Calculated properties

compound; symmetry; case; functional; ionization energy [eV]; lab value
ZnTe (101̄0); P6₃mc, No. 186; 12.4 Å thick film; DFT (PBEsol); 4.42; ZnTe (F-43m): ionisation energy 5.79 eV